DFT results

r²SCAN+rVV10 predicts that MnAcCsS4 (P21/m) has an effective mass of electrons at an angle of 19° to [101] of 14 mₑ, a conduction-band effective mass along the [10−1] axis of 21 mₑ and an electron effective mass along [010] of 27 mₑ.
r²SCAN+U gives RuFeMg2O6 (R3) an electron eff. mass (ab plane) of 1.9 mₑ and a c-axis electron effective mass of 4.4 mₑ.
r²SCAN+rVV10 predicts that CrInBa2Te5 (Cmc21) has an electron effective mass along a of 0.41 mₑ and a c-axis electron effective mass of 0.63 mₑ.
r²SCAN+U predicts that clinopyroxene CoGeO3 has a me* (6° from [001]) of 0.33 mₑ, an effective electron mass at 6° to the a* axis of 0.36 mₑ and an electron effective mass along [010] of 0.38 mₑ.
r²SCAN+rVV10 gives In2TlLiI4 (P2/m) a conduction-band effective mass along the [101] axis of 0.30 mₑ, a conduction-band effective mass along the [10−1] axis of 0.39 mₑ and an electron effective mass along [010] of 0.56 mₑ.
DFT (r2SCAN) predicts that InBi3O7 (C2221) has an electron effective mass along a of 0.75 mₑ, a c-axis electron effective mass of 2.1 mₑ and an electron effective mass along [010] of 5.4 mₑ.
r²SCAN+rVV10 gives SmKTe2 (R-3m) an electron eff. mass (ab plane) of 0.41 mₑ and a c-axis electron effective mass of 0.71 mₑ.
DFT (r2SCAN) gives V4ZrS8 (P63/mmc) an electron eff. mass (ab plane) of 3.3 mₑ and a c-axis electron effective mass of 3.4 mₑ.
r²SCAN+rVV10 predicts that PrLaGeCl2 (P3m1) has an electron eff. mass (ab plane) of 0.28 mₑ and a c-axis electron effective mass of 0.65 mₑ.
DFT (r2SCAN) predicts that Tm5Ru2O12 (C2/m) has a me* (5° from [100]) of 3.3 mₑ, an electron effective mass along [010] of 14 mₑ and an electron effective mass me* at 5° from the (001) normal of 16 mₑ.
r²SCAN+rVV10 predicts that Y2Te3 (P21/m) has an electron effective mass along [010] of 0.32 mₑ, a me* (2° from [100]) of 0.72 mₑ and an electron effective mass me* at 2° from the (001) normal of 5.1 mₑ.
DFT (r2SCAN) gives AlK2F5 (P4/mmm) an electron eff. mass (ab plane) of 0.64 mₑ and a c-axis electron effective mass of 0.69 mₑ.
DFT (r2SCAN) predicts that SnTiF6 (C2/c) has a me* (12° from [100]) of 15 mₑ, an electron effective mass me* at 12° from the (001) normal of 34 mₑ and an electron effective mass along [010] of 47 mₑ.
r²SCAN+U gives RhFe3Zn2O8 (R-3m) an electron eff. mass (ab plane) of 2.0 mₑ.
r²SCAN+rVV10 gives Mg4CsSb2As (P4/mmm) an electron eff. mass (ab plane) of 0.39 mₑ and a c-axis electron effective mass of 0.25 mₑ.
r²SCAN+rVV10 gives CsHF (I4/mmm) an electron eff. mass (ab plane) of 0.90 mₑ and a c-axis electron effective mass of 0.65 mₑ.
DFT (r2SCAN) predicts that TaCuO3 (R-3) has an electron eff. mass (ab plane) of 1.8 mₑ and a c-axis electron effective mass of 4.8 mₑ.
r²SCAN+rVV10 predicts that Ca3HgCl8 (R-3m) has an electron eff. mass (ab plane) of 0.50 mₑ and a c-axis electron effective mass of 0.74 mₑ.
r²SCAN+U gives Ca3Co3As4O16 (P21/c) an electron effective mass along [010] of 3.2 mₑ, an effective electron mass at 6° to the a* axis of 3.3 mₑ and a me* (6° from [001]) of 5.4 mₑ.
DFT (r2SCAN) gives Ga3In2P3S3 (Pmm2) an electron effective mass along [010] of 0.17 mₑ, an electron effective mass along a of 0.19 mₑ and a c-axis electron effective mass of 0.22 mₑ.
r²SCAN+rVV10 predicts that BePH (C2/m) has an electron effective mass along [010] of 0.34 mₑ, an electron effective mass me* at 6° from the (001) normal of 0.51 mₑ and a me* (6° from [100]) of 1.3 mₑ.
DFT (r2SCAN) predicts that PuLaK2O4 (P2/m) has an electron effective mass along a of 2.7 mₑ, an electron effective mass along [010] of 4.5 mₑ and an effective mass of electrons along the ab-plane normal of 9.5 mₑ.
r²SCAN+rVV10 gives AgBeCl4 (I-4) an electron eff. mass (ab plane) of 4.6 mₑ and a c-axis electron effective mass of 6.2 mₑ.
DFT (r2SCAN) gives KTi(CO3)(PO4) (P21) an electron effective mass along [010] of 10 mₑ, a me* (9° from [100]) of 21 mₑ and an electron effective mass me* at 9° from the (001) normal of 41 mₑ.